Calculated properties

We ran MACE-MPA-0 (machine-learned potential) on a Ca$_{\mathrm{Lu}}$ center in pyrochlore lutetium stannate (substituted fraction x = 1/8) and found that its ΔE$_{sub}$ is 2.42 eV.
We ran PBEsol on a Lu$_{\mathrm{Y}}$ center in Y$_{2}$Co$_{3}$ZnGe$_{4}$ (C222, no. 21) (substituted fraction x = 1/6) and found that its ΔE$_{sub}$ is 0.35 eV.
When a Se$_{\mathrm{O}}$ center in alpha-cristobalite germania (P4$_{1}$2$_{1}$2, no. 92) (substituted fraction x = 1/16) is calculated with r2SCAN, the ΔE$_{sub}$ is 2.88 eV.
When a Si$_{\mathrm{Ge}}$ center in Sc$_{4}$Ru$_{7}$Ge$_{6}$ (Im$\bar{3}$m, no. 229) (substituted fraction x = 1/12) is calculated with HSE06 (remark: doubtful: it includes the strain energy of another functional's geometry), the ΔE$_{sub}$ is -0.40 eV.
We ran AM05 on Ta substituting for Zr in Hf4ZrCu (P4/mmm) (1 in 4) (remark: doubtful: it includes the strain energy of another functional's geometry) and found that its ΔE$_{sub}$ is 0.57 eV.
We ran HSE06 on an Ir$_{\mathrm{Rh}}$ center in Zr$_{2}$NbRh (P4/mmm, no. 123) (substituted fraction x = 1/8) and found that its ΔE$_{sub}$ is -0.10 eV.
When a N$_{\mathrm{O}}$ center in La$_{3}$BiO (R$\bar{3}$m, no. 166) (substituted fraction x = 1/9) is calculated with MACE-MPA-0 (machine-learned potential), the ΔE$_{sub}$ is 2.91 eV.
When a Ta$_{\mathrm{Pt}}$ center (4-fold site) in diplatinum silicide (P31m, no. 157) (substituted fraction x = 1/18) is calculated with SevenNet-l3i5 (machine-learned potential), the ΔE$_{sub}$ is 0.60 eV.
We ran PBEsol on an In$_{\mathrm{Al}}$ center in Hf$_{3}$Rh$_{2}$Al$_{3}$ (P$\bar{6}$2m, no. 189) (substituted fraction x = 1/9) and found that its ΔE$_{sub}$ is 0.18 eV.
When Fe substituting for Cu in stannite Cu2ZnGeS4 (I-42m) (1 in 10) is calculated with HSE06 (remark: doubtful: it includes the strain energy of another functional's geometry), the ΔE$_{sub}$ is 0.35 eV.
We ran r2SCAN+rVV10+SOC on a Sb$_{\mathrm{Te}}$ center in CaGeTe$_{2}$ (R$\bar{3}$m, no. 166) (substituted fraction x = 1/14) and found that its ΔE$_{sub}$ is 1.55 eV.
When a Pd$_{\mathrm{Rh}}$ center in IrRhNi$_{2}$ (I$\bar{4}$m2, no. 119) (substituted fraction x = 1/9) is calculated with HSE06 (remark: doubtful: it includes the strain energy of another functional's geometry), the ΔE$_{sub}$ is 0.55 eV.
We ran PBEsol on a S$_{\mathrm{I}}$ center (site 2 of 2) in InSnI$_{3}$ (Cmcm, no. 63) (substituted fraction x = 1/18) and found that its ΔE$_{sub}$ is 0.97 eV.
We ran LDA on a Ge$_{\mathrm{P}}$ center in KInP$_{2}$S$_{7}$ (C2, no. 5) (substituted fraction x = 1/6) (remark: doubtful: it includes the strain energy of another functional's geometry) and found that its ΔE$_{sub}$ is 0.93 eV.
We ran r2SCAN+SOC on Au substituting for Ag (site 2 of 2) in MgAg6Bi (P-6m2) (1 in 18) (remark: doubtful: it includes the strain energy of another functional's geometry) and found that its ΔE$_{sub}$ is -0.32 eV.
When a Ge$_{\mathrm{B}}$ center in Ba$_{4}$B$_{2}$N$_{4}$O (Cmce, no. 64) (substituted fraction x = 1/8) is calculated with PBEsol, the ΔE$_{sub}$ is 4.00 eV.
We ran rVV10 on a Cu$_{\mathrm{Sn}}$ center in SnZrNb$_{2}$S$_{8}$ (P3m1, no. 156) (substituted fraction x = 1/4) and found that its ΔE$_{sub}$ is 1.72 eV.
We ran WC on a Se$_{\mathrm{O}}$ center in ferroelectric lithium tantalate (substituted fraction x = 1/24) (remark: doubtful: it includes the strain energy of another functional's geometry) and found that its ΔE$_{sub}$ is 5.75 eV.
When a Ge$_{\mathrm{Sn}}$ center in TlSn$_{2}$Br$_{5}$ (Fmmm, no. 69) (substituted fraction x = 1/8) is calculated with PET-OMat-S (machine-learned potential), the ΔE$_{sub}$ is 0.61 eV.
When a Pb$_{\mathrm{In}}$ center (site 1 of 3) in La$_{2}$RhIn$_{8}$ (Cmmm, no. 65) (substituted fraction x = 1/24) is calculated with PET-OMAD-S (machine-learned potential), the ΔE$_{sub}$ is 0.08 eV.
When a Li$_{\mathrm{Zn}}$ center (site 5 of 7) in MgHfZn$_{11}$ (P$\bar{1}$, no. 2) (substituted fraction x = 1/22) is calculated with HSE06, the ΔE$_{sub}$ is -0.22 eV.
When B substituting for C in Nb2AuC (P63/mmc) (1 in 8) is calculated with r2SCAN-L (remark: doubtful: it includes the strain energy of another functional's geometry), the ΔE$_{sub}$ is 0.44 eV.
We ran PBEsol on a Be$_{\mathrm{Al}}$ center in Ga$_{4}$AlAs$_{5}$ (I$\bar{4}$, no. 82) (substituted fraction x = 1/4) (remark: doubtful) and found that its ΔE$_{sub}$ is 0.82 eV.
When a Ge$_{\mathrm{As}}$ center in CsMg$_{4}$P$_{2}$As (P4/mmm, no. 123) (substituted fraction x = 1/4) is calculated with HSE06 (remark: doubtful: it includes the strain energy of another functional's geometry), the ΔE$_{sub}$ is 2.33 eV.